MgMnNiRh (F$\bar{4}$3m) by r2SCAN → interband ε2 (0.5 eV) 14, interband ε2 (0.75 eV) 26, interband ε2 (1 eV) 33, interband ε2 (1.25 eV) 33, interband ε2 (1.5 eV) 25, interband ε2 (2 eV) 17
AsP$_{5}$ (Cm) by r²SCAN+rVV10 shifted to the HSE06 gap → refractive index at long wavelengths 3.43, electronic permittivity 11.8, refractive index at 589 nm 3.80, birefringence at long wavelengths 0.519, birefringence at 589 nm 0.536, onset of direct absorption at 1 per μm 0.81 eV
CsKEu$_{2}$Bi$_{2}$ (P4mm) by r²SCAN+rVV10 → field gradient Vzz (Cs) 1.57 ×10²¹ V/m², field gradient's asymmetry (Cs) 0.00, quadrupole coupling size (Cs) 0.130 MHz, highest NQR line (Cs) 0.028 MHz, field gradient Vzz (K) -0.38 ×10²¹ V/m², field gradient's asymmetry (K) 0.00
Sc$_{2}$CuIn$_{3}$ (Pmm2) by r2SCAN → mean Bader charge (Sc) 1.39 e, mean Bader charge (Cu) -0.62 e, mean Bader charge (In) -0.72 e
BaTi$_{8}$O$_{16}$ (C2/c) by r²SCAN+U → energy above hull 3 meV/atom, density 4.20 g/cm³
RbKGe$_{2}$Br$_{6}$ (C2/c) by r²SCAN+rVV10 → formation energy -1.13 eV per atom
SrLa$_{3}$Mn$_{3}$CrO$_{12}$ (R3) by r²SCAN+U → effective density of valence states at 300 K 5.9e+19 per cm³, distance to the next valence band of its spin 0.56 eV, distance to the valence top of the other spin 0.80 eV
FrCdSbTe$_{3}$ (P2$_{1}$/m) by r²SCAN+rVV10 → nearest neighbours (Cd–Te) 2.83 Å, nearest neighbours (Sb–Te) 2.85 Å, nearest neighbours (Fr–Te) 3.89 Å
vacancy-ordered double perovskite rubidium hexachlorotitanate by r²SCAN+rVV10 → shear modulus 10.1 GPa, Young's modulus 25.7 GPa, Poisson ratio 0.27, density 3.00 g/cm³, hydrostatic bulk modulus 18.9 GPa, universal anisotropy index 0.58 [experimental value: density 2.92 g/cm³ (298 K)]
La$_{2}$In$_{5}$Sn (Pbam) by r2SCAN → permittivity at 633 nm (ε1) -18, permittivity at 633 nm (ε2) 22
W$_{2}$Pd$_{3}$Pt (Pmm2) by r2SCAN → wavelength (dip in reflectance) 520 nm, reflectance (dip in reflectance) 55 %
YMg$_{14}$Al (Amm2) by r2SCAN → width of hyperbolic range 0.00 eV, mean interband ε2 from 800 to 2500 nm 82
Sc$_{2}$Pd$_{3}$In (P$\bar{3}$m1) by r2SCAN → reflectance (450 nm) 30 %, reflectance (550 nm) 33 %, reflectance (633 nm) 54 %, reflectance (650 nm) 59 %
Ag$_{2}$PbNpCl$_{8}$ (P$\bar{1}$) by r²SCAN+rVV10 → site moments (Np) 2.86 μB
BaLaSb$_{2}$Se$_{6}$ (P2$_{1}$/c) by r²SCAN+rVV10 shifted to the HSE06 gap → calculated onset above band gap 0.55 eV, onset of direct absorption at 10 per μm 2.06 eV, direct absorption at 589 nm 11 per μm, efficiency of an ideal solar cell 0.5 μm thick by direct absorption 17.3 %
MnPdO$_{6}$ (P1) by r²SCAN+rVV10 → shear modulus 20.4 GPa, Young's modulus 54.2 GPa, Poisson ratio 0.33, density 4.65 g/cm³, hydrostatic bulk modulus 41.9 GPa, universal anisotropy index 10
Ba$_{2}$AgBi$_{3}$ (Pmm2) by r²SCAN+rVV10 → plasma frequency 2.49 eV, rms Fermi velocity 5.07 ×10⁵ m/s, resistivity times mean free path 42.0 ×10⁻¹⁶ Ω m², lowest plasma frequency 2.12 eV, highest plasma frequency 2.91 eV, resistivity times mean free path along best axis 30.8 ×10⁻¹⁶ Ω m²
C$_{13}$H$_{14}$AgClN$_{2}$O$_{4}$S$_{2}$ (P$\bar{1}$) by HSE06 → calculated band gap 3.60 eV
TaV$_{2}$Fe$_{3}$ (P4/mmm) by r2SCAN → resistivity times mean free path along worst axis 19.0 ×10⁻¹⁶ Ω m², spin polarisation of current 50 %
ZrFe$_{4}$Ir (F$\bar{4}$3m) by r2SCAN → bulk modulus 183 GPa
Ti$_{2}$Ta$_{3}$Ge$_{3}$ (P6$_{3}$/mcm) by r2SCAN → resistivity times mean free path along worst axis 25.3 ×10⁻¹⁶ Ω m²
Sc$_{2}$Ru$_{5}$SnB$_{2}$ (P4/mbm) by r2SCAN → nearest neighbours (Ru–B) 2.18 Å, nearest neighbours (Ru–Sn) 2.69 Å, nearest neighbours (Sc–B) 2.72 Å
KIr4O8 (I4/m) by r2SCAN → colour CIELAB (L*) 46, colour CIELAB (a*) 12, colour CIELAB (b*) -1, colour CIELAB (C*) 12
BaPdCuAl$_{5}$ (Imm2) by r2SCAN → reflectance (450 nm) 60 %, reflectance (550 nm) 58 %, reflectance (633 nm) 57 %, reflectance (650 nm) 56 %